Computed values

At the r2SCAN-L level, PtAg5 in Pm shows a density of states within about 0.4 eV of the Fermi level of 0.302 states/eV per atom.
At the DFT-HSE06 level, PtSbSe in P213 shows a density of states within about 0.4 eV of the Fermi level of 0.346 states/eV per atom.
At the DFT-PBEsol level, BaRhPdBi2 in No. 2 shows a density of states within about 0.4 eV of the Fermi level of 0.594 states/eV per atom.
According to r2SCAN+SOC, Mg replacing Zn in Ti2TaZn6 in No. 191 (1 in every 18 substituted) has a density of states within about 0.4 eV of the Fermi level of 0.614 states/eV per atom.
According to r2SCAN+SOC, Sr5Al6 in No. 187 has a density of states within about 0.4 eV of the Fermi level of 0.546 states/eV per atom.
According to r2SCAN+rVV10, CrAu12In3 in P4/mmm has a density of states within about 0.4 eV of the Fermi level of 0.343 states/eV per atom, a spin polarisation near the Fermi level of -1.13 % and a largest spin moment on one atom of 4.018 μB.
According to HISS, a neutral Mn antisite on the La site in La2MnIr3Si4 in No. 115 (supercell of 30 atoms) has a density of states within about 0.4 eV of the Fermi level of 0.398 states/eV per atom, a spin polarisation near the Fermi level of 0.75 %, a net spin moment of the cell of 16.16 μB and a largest spin moment on one atom of 4.524 μB.
At the DFT-PBEsol level, a neutral Mo monovacancy in ZrMoAl6 in No. 123 (supercell of 32 atoms) shows a density of states within about 0.4 eV of the Fermi level of 0.319 states/eV per atom.
According to DFT-PBEsol, YbNi5 in No. 191 (remark: doubtful) has a density of states within about 0.4 eV of the Fermi level of 2.794 states/eV per atom.
At the r2SCAN+SOC level, a neutral La vacancy in La2NbIr4Ge3 in P-4m2 (30-atom cell) shows a density of states within about 0.4 eV of the Fermi level of 0.573 states/eV per atom.
According to DFT (LDA), a neutral Ag antisite on the Ca site in CaAgAl6 in No. 123 (supercell of 32 atoms) has a density of states within about 0.4 eV of the Fermi level of 0.317 states/eV per atom.
According to GAM, ThSiSe in No. 139 (remark: doubtful) has a density of states within about 0.4 eV of the Fermi level of 0.214 states/eV per atom.
According to r2SCAN-L, MgHfPd2 in No. 65 has a density of states within about 0.4 eV of the Fermi level of 0.589 states/eV per atom.
According to DFT-HSE06, a neutral Sr monovacancy in SrIn5 in No. 216 (supercell of 24 atoms) (remark: doubtful) has a density of states within about 0.4 eV of the Fermi level of 0.430 states/eV per atom.
According to DFT-r2SCAN, AgCu3Al6 in No. 156 has a density of states within about 0.4 eV of the Fermi level of 0.250 states/eV per atom.
At the MVS level, Mn replacing Ni (next to 12 Ni) in Ni7Sn in No. 225 (1 in every 28 substituted) shows a density of states within about 0.4 eV of the Fermi level of 1.051 states/eV per atom, a spin polarisation near the Fermi level of -67.08 % and a largest spin moment on one atom of 3.632 μB.